* NbMoSe4 (P-6m2), Te substituting for Se (next to 3 Nb), 1 in 16: r2SCAN+rVV10 (remark: doubtful: it includes the strain energy of another functional's geometry) ΔE_sub 0.9 eV
* GaHf2 (I4/mcm, No. 140), (101) facet, 10.4 Å film: PBE average nearest-neighbor distance ⟨d_NN⟩ 2.771 angstrom, distance between the top and bottom atomic planes of the slab 8.680 angstrom, min. internuclear distance 2.639 angstrom
* Ga2InN3 (P3m1, No. 156), In-site Cd (site 1 of 2), 1 in 6: r2SCAN (remark: doubtful: it includes the strain energy of another functional's geometry) ΔE_sub 2.3 eV
* FeB (I41/amd), (110) surface, 4.1 Å film: r2SCAN net spin moment 1.0 μB/atom
* molybdomenite (PbSeO3), (001) facet, 6.4 Å film: PBE CBM depth below vacuum 2.3 eV
* Ga3In2As3Sb2 (Cm, No. 8): PBE volumetric mass density 5.278 g/cm^3, average nearest-neighbor distance ⟨d_NN⟩ 2.578 angstrom, unit-cell parameter a 14.32 angstrom, lattice parameter b 4.326 angstrom, c lattice constant 10.58 angstrom, conventional unit cell angle β 119.4 deg
* rutile TiO2, (110) facet, 13.1 Å film: TPSS computed E_g^dir 2.159 eV; vs measured: bulk TiO2 (rutile, P42/mnm): smallest direct gap 3.2 eV
* SnGeSi2O8 (Pm, No. 6): rigid-ion Morse (force field) mean atomic volume 9 Å³/atom
* Al2GaAs3 (C2/m, No. 12), neutral As-on-Al antisite, 30-atom cell, from the pure elements: PET-MAD-S 1.6 (machine-learned potential) ΔE_f 0.8 eV
* VTiHf2O8 (P2/m, No. 10), neutral vanadium-on-Hf antisite, 24-atom cell, from the pure elements: r2SCAN (remark: doubtful: it includes the strain energy of another functional's geometry) ΔE_f 3.6 eV
* Ti2CN (Pmmn, No. 59), Ti-site Pb (next to 2 C and 4 N), 25% Pb: PBE near-Fermi-level density of states (DOS, window half-width ≈ 0.4 eV) 0.369 states/eV per atom
* Ti3Hf2CN4 (R3m, No. 160), N-site S (site 1 of 4), 6.25% S: PBEsol unit-cell parameter a 3.102 angstrom, c lattice constant 37.94 angstrom, mean dopant–neighbour distance over the 6 closest atoms 2.378 angstrom, ΔV_atom/V_atom 2.529 %
* W2Si3Ge (Amm2), (010) surface, 9.1 Å film: PBE (remark: doubtful: it includes the strain energy of another functional's geometry) E_surf 2.1 J m⁻²
* Al4Sb3As (P-43m, No. 215): PET-OMAD-S (machine-learned potential) enthalpy of formation -0.2 eV per atom
* W (Im-3m), (110) surface, 11.2 Å film: PBEsol average nearest-neighbor distance ⟨d_NN⟩ 2.683 angstrom, distance between the top and bottom atomic planes of the slab 8.790 angstrom, min. internuclear distance 2.672 angstrom
* InYN2 (I4_1/amd, No. 141): r2SCAN+rVV10 (remark: doubtful: it includes the strain energy of another functional's geometry) enthalpy of formation -1.1 eV per atom